r2SCAN+rVV10 predicts that tetrakis(ethylmethylamido)hafnium adsorbed on a full inhibitor layer of pyridine (bound by pyridine → pyridine*; 2.5 per nm²) on clean Ru(0001) (1.57 nm² cell) (remark: the inhibitors move aside, over an unknown barrier) has a shortest hydrogen–ruthenium distance, from the molecule to the surface of 2.91 Å, a height of the precursor Hf atom above the topmost heavy atom of the undisturbed layer of 3.5 Å and a Bader net charge of the adsorbate of -0.02 e.